Computed values

According to r2SCAN, YbPd2Si2 (space group I4/mmm) (on the lattice of YbNi2Si2) (remark: doubtful: the average over energy may be far from the value at the Fermi level itself, and can even change the other way) has a density of electronic states g(E) within roughly 0.2 eV on either side of the Fermi level of 1.035 states/eV per atom.
At the PBEsol level, BaIrSiO6 (space group P312) (+2% uniaxial strain along [11-20]) shows a density of electronic states g(E) within roughly 0.2 eV on either side of the Fermi level of 0.590 states/eV per atom, a spin polarization near the Fermi level of 26.05 % and a maximum local spin moment of 0.523 Bohr magnetons.
According to r2SCAN, La2ScAg3 (space group P4/mmm) (on the lattice of Ca2ScAg3) has a density of electronic states g(E) within roughly 0.2 eV on either side of the Fermi level of 0.888 states/eV per atom, an orientationally averaged unscreened plasma frequency of 4.697 eV, a basal-plane Drude plasma energy ħω_p of 5.195 eV, a free-carrier plasma energy in the c direction of 3.493 eV, a direction-averaged resistivity scaling figure of merit (ρ_0λ) of 11.30 10⁻¹⁶ Ω m² and a basal-plane ρλ of 9.545 10⁻¹⁶ Ω m².
At the PBEsol level, Ru2RhNiAl4 (space group Pmm2) (-3% uniaxial strain along [100]) (remark: doubtful: the average over energy may be far from the value at the Fermi level itself, and can even change the other way) shows a density of electronic states g(E) within roughly 0.2 eV on either side of the Fermi level of 0.282 states/eV per atom.
According to WC, TaNb4CN4 (space group P3m1) has a density of electronic states g(E) within roughly 0.2 eV on either side of the Fermi level of 0.308 states/eV per atom.
At the HSE06 level, BaMgGaSn2 (space group I-4m2) shows a density of electronic states g(E) within roughly 0.2 eV on either side of the Fermi level of 0.381 states/eV per atom.
At the vdW-DF2 level, CaCrMnP2 (space group I-4m2) (+3% biaxial strain in the (100) plane, other dimensions held) shows a density of electronic states g(E) within roughly 0.2 eV on either side of the Fermi level of 0.568 states/eV per atom, a spin polarization near the Fermi level of -25.07 % and a maximum local spin moment of 1.755 Bohr magnetons.
At the r2SCAN+rVV10 level, Ge3SSeTe4 (space group P3m1) (on the lattice of Hf3SSeTe4) (remark: doubtful: this method may have relaxed the cell to another structure than the given one) shows a density of electronic states g(E) within roughly 0.2 eV on either side of the Fermi level of 0.727 states/eV per atom.
According to WC, MoPt3 (space group P63/mmc) has a density of electronic states g(E) within roughly 0.2 eV on either side of the Fermi level of 0.719 states/eV per atom.
According to HSE06, ordered Ta0.5Nb0.5W3 (space group Cmmm) has a density of electronic states g(E) within roughly 0.2 eV on either side of the Fermi level of 0.263 states/eV per atom.
At the mBEEF level, CuCo5 (space group P-62m) shows a density of electronic states g(E) within roughly 0.2 eV on either side of the Fermi level of 0.615 states/eV per atom, a spin polarization near the Fermi level of -57.78 % and a maximum local spin moment of 1.818 Bohr magnetons.
At the SG4 level, SnTe2 (space group R-3m) (on the lattice of TiTe2) shows a density of electronic states g(E) within roughly 0.2 eV on either side of the Fermi level of 0.633 states/eV per atom and a Fermi-surface average of v_F of 6.662 10⁵ m/s.